Calculated properties

| Crystal | Space group | Case | Method | Remark | Result |
|---|---|---|---|---|---|
| 3C-SiC | F-43m | Sr on C's site | r2SCAN meta-GGA | - | distance from the Sr atom to its nearest neighbour, Si (charge +4) 2.65 Å; displacement of the Sr atom from the lattice site (charge +4) 0.14 Å; distance from the Sr atom to its nearest neighbour, Si (charge +3) 2.68 Å; displacement of the Sr atom from the lattice site (charge +3) 0.12 Å; distance from the Sr atom to its nearest neighbour, Si (charge +2) 2.51 Å; displacement of the Sr atom from the lattice site (charge +2) 0.91 Å |
| isolated system of one neutral antimony atom and one neutral rhenium atom | - | most stable electronic state found, plus sign indicates excess positive charge on the Re side | scalar-relativistic r²SCAN | - | dipole moment (1.5 Å apart) -0.83 D; dipole moment (1.6 Å apart) -0.36 D; dipole moment (1.8 Å apart) 0.72 D; dipole moment (2 Å apart) 0.89 D; dipole moment (2.2 Å apart) 0.90 D; dipole moment (2.4 Å apart) 2.40 D |
| dissociative electron ionisation of an isolated SeCl(NH2) molecule into Se(NH2)⁺, atomic chlorine and 2 outgoing electrons | - | - | CCSD(T)//ωB97X-D3(BJ) | not checked against measurements | thermochemical threshold energy at 0 K 11.02 eV |
| monoclinic HfO2 | P21/c | interstitial Rh, net spin 1 μB at charge 0 and 0 μB at charge -1 | HISS | one charge is never the lowest (negative U); a lower electronic state was found; such values missed their lab check | vertical photoionization energy (electron release from charge -1) 2.95 eV |
| an extra Ga atom in amorphous SiO2 of ordinary density, built by bond switching | - | charge +2, Fermi level at mid-gap, mean over cells' lowest sites | DD-PBE0 on r²SCAN geometries | not checked against measurements; the glass is a bond-switching model | solution energy (against a free Ga atom) 0.13 eV |
| dissociative electron capture by gaseous FeOF2 to give FeOF + F⁻ | - | - | r²SCAN-D4//ωB97X-D3(BJ) | not checked against measurements; the double hybrid and the other functionals disagree; a ground state's spin is unsure | thermochemical threshold energy at 0 K 0.76 eV |
| clean (0001) facet of Co | - | reaction HfCp(NMe2)3 → Hf(NMe2)3* + C5H5* (HfCp(NMe2)3 = (cyclopentadienyl)tris(dimethylamido)hafnium), surface cell area 0.84 nm², p = 10 Pa | transition-state theory on optB88-vdW//r²SCAN+rVV10 | r2SCAN+rVV10 missed its lab check on sticking probabilities; crowded by its periodic images; from a constrained structure, not a true saddle; with estimated vibrations | log10 of the rate constant of the reaction from the adsorbed state in s⁻¹ (250 °C) 11.5 |
| InGaZnO4 (amorphous) | - | O atom (neighbours Zn at 1.86 Å (which has 4 O), Ga at 2.03 Å (6 O), Zn at 2.11 Å (5 O), In at 2.24 Å (6 O)), defect-free quenched configuration #7, spectral broadening 1 eV, measured ZnO peak used as the energy calibration standard | r²SCAN with half a core hole | such values missed their lab check; a learned potential made the glass | onset of the O K-edge absorption (where the cross-section reaches 0.25 Mb) 532.12 eV; centroid of the O K-edge absorption (over 528 to 548 eV) 538.88 eV; peak energy of the O K-edge absorption (1st of 4 peaks) 534.7 eV; peak energy of the O K-edge absorption (2nd of 4 peaks) 538.0 eV; peak energy of the O K-edge absorption (3rd of 4 peaks) 539.6 eV; peak energy of the O K-edge absorption (4th of 4 peaks) 547.3 eV |
| isolated system of one neutral aluminum atom and one neutral manganese atom | - | zero of energy at infinitely separated atoms, lowest electronic state obtained | scalar-relativistic LDA | not checked against measurements | interaction energy (1.6 Å apart) 2.852 eV; interaction energy (1.8 Å apart) 0.092 eV; interaction energy (2 Å apart) -1.043 eV; interaction energy (2.2 Å apart) -1.403 eV |
| a-InGaZnO (In:Ga:Zn = 2:1:1) | - | Zn atom (neighbours O at 1.93, 1.93, 1.94 and 2.05 Å; H at 1.69 Å; nearest metal Zn at 2.74 Å; 1.69 Å from the defect) at interstitial H (charge 0; as H on metal; nearest metals Zn at 1.7 Å, In at 2.1 Å, Zn at 2.6 Å, In at 2.8 Å and In at 3.0 Å) | HSE06 on r²SCAN geometries | a learned potential made the glass; the structure isn't a minimum in HSE06; this form is never the stable one in HSE06 | net s spin on the atom (in its PAW sphere) -0.011 electrons; net p spin on the atom (in its PAW sphere) -0.005 electrons; net d spin on the atom (in its PAW sphere) 0.094 electrons |
| an isolated pair of neutral C and Zr atoms | - | lowest electronic state found, head-on collision, by centre-of-mass energy | scalar-relativistic Hartree-Fock | not checked against measurements | distance of closest approach (at 1 eV) 1.446 Å; distance of closest approach (at 3 eV) 1.374 Å; distance of closest approach (at 10 eV) 1.223 Å; distance of closest approach (at 30 eV) 1.042 Å; distance of closest approach (at 100 eV) 0.818 Å; distance of closest approach (at 300 eV) 0.606 Å |
| Lu5Au2Te2 | Cmce | r2SCAN-optimized geometry with lattice parameters b < c < a | HSE06 + Boltzmann transport with a constant relaxation time | the same calculation in r2SCAN missed its lab check on Hall coefficients for a constant mean free path; without dispersion, so weakly bound layers or chains may lie too far apart; so anisotropic that a polycrystal's value can lie far from the mean | ordinary weak-field Hall coefficient at 295 K (negative if electron-like) (field along a) -0.767 ×10⁻¹⁰ m³/C; ordinary weak-field Hall coefficient at 295 K (negative if electron-like) (field along b) -10.8 ×10⁻¹⁰ m³/C; ordinary weak-field Hall coefficient at 295 K (negative if electron-like) (field along c) 20.0 ×10⁻¹⁰ m³/C; ordinary weak-field Hall coefficient at 295 K (negative if electron-like) (averaged over directions) 2.82 ×10⁻¹⁰ m³/C |